## hydroxylated m-HfO2(-111) with 2.3 terminal and 2.3 bridging OH groups per nm², band of the C-H stretch of CH3 bonded to Al and Hf (the higher in wavenumber of 2 such; one mode per cell) at the reacting site after the step O-H* + AlMe3 → O-AlMe2* + CH4, cell area 1.3 nm²
rev-vdW-DF2 results
remark: not checked against measurements; the product may have lower forms
infrared intensity (per cell, field normal to the surface): 13 km/mol

## reaction CH3CH(CH3)OH* → CH3CH(CH3)O* + H* on Ru(0001) precovered with 1.3 DMPD per nm², 1.59 nm² cell, dmpd: 2,4-dimethylpentadienyl
harmonic transition-state theory on r2SCAN+rVV10//rev-vdW-DF2 results
remark: the same calculation in rev-vdW-DF2 missed its lab check on clean surfaces' barriers; may be too fast, as any rise to the separated fragments isn't counted
log10 of the forward rate constant in s⁻¹ (200 °C): 8.5
log10 of the forward rate constant in s⁻¹ (300 °C): 9.3
log10 of the forward rate constant in s⁻¹ (400 °C): 9.8

## GaAlAs2:C (P-4m2, [C] = 3.4×10²⁰ cm⁻³, 3.12% of Ga sites), ordered alloy supercell, periodic charge-neutral doping, pristine r2SCAN lattice constants, SOC not included
LAK on r2SCAN geometries results
remark: not checked against measurements; one dopant per cell can't show mixed charge states
number of free carriers per dopant in the host's bands: 0.00

## product complex for the gas-phase protonolysis reaction GaF3 + HBr → GaBrF2 + HF, multiplicity: singlet
ωB97X-D3(BJ) results
H-F distance (bond that the reaction forms): 0.95 Å
H-F Mayer bond order (bond that the reaction forms): 0.88

## α-Al2O3 (R-3c), Hf on Al's site next to Zn on Al's site, charge 0, atom: Zn with 6 O at 1.90 to 2.31 Å, part of the defect
r2SCAN ΔSCF results
remark: such values missed their lab check, which had only other elements
core-level Zn 2p binding-energy shift (relative to Zn on Al's site at charge -1): 0.74 eV
initial-state part of the Zn 2p shift (relative to Zn on Al's site at charge -1): 0.86 eV
final-state (screening) part of the Zn 2p shift (relative to Zn on Al's site at charge -1): -0.12 eV

## oxygen vacancy (V_O) in the vicinity of the GeO2/Ge(001) interface, 1.9 Å into the amorphous GeO2 from interface 1, total charge 0, reaction: Ge-Ge + HF → Ge-F + H-Ge
HSE06 results
remark: one path at one site in one model; the products have a lower arrangement; not checked against measurements
energy of the final state relative to the neutral site alone and HF in the gas: 0.37 eV

## bare Cu(100) substrate, ordered monolayer of the carboxylic acid C13H10O2 (R-COOH → RCOO* + ½ H2, R = biphenyl-4-yl), 5.26 molecules per square nanometre, with 2 in the computational cell
optB88-vdW on rev-vdW-DF2 geometries results
remark: not checked against measurements
reaction energy per molecule (from the uncoated surface and the gas, negative if favourable): -1.91 eV

## three-step thermal ALD of Pt on the Pt(111) surface with sequential Pt(CH3)2(CO)2, O2 and CH3OH exposures, doses: 10 Pa for 2 s then 100 Pa for 10 s then 100 Pa for 10 s, with 5 s purges
a mean-field microkinetic model on r2SCAN+rVV10//rev-vdW-DF2 (worse than guessing on published processes) results
remark: this model missed its lab check; the model has no sink for the precursor's carbon, so any that stays limits growth; no sign that the precursor is stable; saturation is unsure, as dense layers rebuild the surface
highest temperature of the ALD window (scanned from 50 to 400 °C): 400 °C

## aqueous SiF3-OSiH3 + F⁻ reaction (Si–O cleavage, SiO2 cluster model), associative pathway, 2 additional explicit waters, etchant concentration 1 mol/L
PBE0-D3(BJ)/SMD//B3LYP-D4 results
remark: this method missed its lab check; the change with temperature is unreliable
log10 of the Eyring rate per bond in s⁻¹ (80 °C, 1 mol/L of etchant): 5.5

## ordered Hf0.5Zr0.5O2 (Pc, #7), C–Mg complex (CO–MgHf), polar orthorhombic phase, Hf and Zr in alternate (001) planes, charge -1, spin 1/2, on the O site with 2 Hf and 1 Zr at a mean 2.11 Å, about C1 symmetry, nucleus: Mg with 6 O at 1.96 to 2.44 Å and 1 C at 2.33 Å, part of the defect, 2.33 Å from the atom with the most spin
DD-PBE0 on HSE06 geometries results
quadrupole coupling eQVzz/h of ²⁵Mg: -8.59 MHz
net spin on the atom (in its Voronoi cell): 0.015 electrons

## Si2Cl6 adsorbed on Si-terminated tetragonal MoSi2(112) precovered with 3.2 N(CH3)2 per nm², 1.24 nm² cell
rev-vdW-DF2 results
remark: this method missed its lab check on clean surfaces
adsorption energy (negative if bound): -0.58 eV
change in adsorption energy from the clean surface (positive if weaker): 0.00 eV

## Ta3N5 glass, one Ar atom, at one cell's bottleneck, in a ring of 5 Ta and 5 N atoms, centred 1.78 Å from the nearest atom of the undisturbed glass, closest contact Ar to N 2.44 Å
PBE0-D3(BJ) on r2SCAN+rVV10 geometries results
remark: not checked against measurements; a learned potential made the glass; bonds of the glass change; a lower path may be missing
barrier to permeation (highest point of the easiest path through the glass, relative to the free gas): 5.51 eV